DFT results

Sc2Ag2Ti2Se7S (#8) by optB88-vdW (remark: doubtful: it includes the strain energy of another functional's geometry) -> energy of mixing ΔE_mix (reference states: ScAgTiS4 and ScAgTiSe4, both in space group Imma) 2.398 meV atom⁻¹
Sc2Ag2Ti2Se5S3 (Cm) by B1WC (remark: doubtful: it includes the strain energy of another functional's geometry) -> energy of mixing ΔE_mix (reference states: ScAgTiS4 and ScAgTiSe4, both in space group Imma) 11.41 meV atom⁻¹